MgAl2SiN4 (Pmn21), ion: Mg, by: vacancy, directions: 1; a search for hops corrected in HSE06 (with a learned potential, which alone relaxed some or all structures); Mg vacancy migration barrier along the lowest-energy path (HSE06): 4.04 eV